compound  symmetry  method  result
tetragonal Mg7Zn2As2Te6  P-4m2  r2SCAN+rVV10  density ρ 4.03 g/cm^3; energy relative to competing phases 48 meV/atom; cohesive energy Ec 2.99 eV per atom
cubic Ba4Cu3O7  I-43m  r2SCAN+U  density ρ 6.15 g/cm^3
Mg9HgAl4Se16  C2  DFT (r2SCAN)  density ρ 3.80 g/cm^3; cohesive energy Ec 3.58 eV per atom
orthorhombic In2VO4(AsO4)  Pmmn  DFT (r2SCAN)  density ρ 5.02 g/cm^3; energy relative to competing phases 5 meV/atom; cohesive energy Ec 4.86 eV per atom
triclinic KCa2Ta3O10  P-1  DFT (r2SCAN)  density ρ 6.16 g/cm^3; energy relative to competing phases 17 meV/atom; cohesive energy Ec 6.77 eV per atom
Hf10Tl2Ga3C6  P-6m2  DFT (r2SCAN)  density ρ 11.97 g/cm^3; cohesive energy Ec 6.63 eV per atom; DOS at the Fermi level 0.235 per eV per atom
trigonal Ta9S16  P-3m1  r2SCAN+rVV10  density ρ 7.64 g/cm^3; cohesive energy Ec 6.22 eV per atom; DOS at the Fermi level 0.405 per eV per atom
hexagonal Ag5Cd3Al4  P-6m2  DFT (PBEsol)  density ρ 7.92 g/cm^3; energy relative to competing phases 26 meV/atom; DOS at the Fermi level 0.26 per eV per atom